compound & symmetry & theory & small-sphere absorption in water over the 400–700 nm range [μm²/μm³] & small-sphere absorption in water over the 700–1350 nm range [μm²/μm³] \\
\hline
Zr5Si2Te & I4/mcm & r²SCAN & 15 & 5.6 \\